When the gas-phase dissociative ionization e⁻ + GaEtCl → GaCl + C2H5⁺ + 2 e⁻ is calculated with B2GP-PLYP-D3(BJ)//ωB97X-D3(BJ) (remark: not checked against measurements), the thermodynamic energy threshold E_thr at 0 K is 8.77 eV.

We ran B2GP-PLYP-D3(BJ)//ωB97X-D3(BJ) on the gas-phase dissociative ionization e⁻ + Zr(OMe)3(SMe) → Zr(OMe)2(SMe) + OCH3⁺ (rearranged) + 2 e⁻ (remark: not checked against measurements) and found that its thermodynamic energy threshold E_thr at 0 K is 12.18 eV.